1. 10^20.3 cm⁻³ Ga-doped Si after growth at 900 °C in 10^−2 bar of hydrogen followed by an anneal at 675 °C: HSE (25% exact exchange in Si, 33% in Ge) defect energies in mass action log10 of the holes per cm³ 20.30, supersaturation 0.397 eV
2. SnS:Li ([Li] = 10^19.6 cm⁻³, growth temperature 450 °C, anion share 1): r2SCAN log10 of the holes per cm³ 19.98, log10 of the compensating charge per cm³ 12.84, log10 of the solubility per cm³ 20.45, supersaturation -0.252 eV
3. 4H polytype of SiC containing 10^17.5 Al dopant atoms/cm³ after 1200 °C growth in a 10^−1 bar hydrogen ambient with anion share 1 followed by annealing at 1200 °C: HSE06 defect energies in mass action (remark: hydrogen from H2 or its compound with the anion, whichever gives it the lower chemical potential) log10 of the holes per cm³ 16.71, supersaturation -0.605 eV
4. SnSe:Na ([Na] = 10^18.1 cm⁻³, growth temperature 200 °C, anion share 1): HSE (33% exact exchange) defect energies in mass action log10 of the holes per cm³ 18.10, supersaturation 0.00504 eV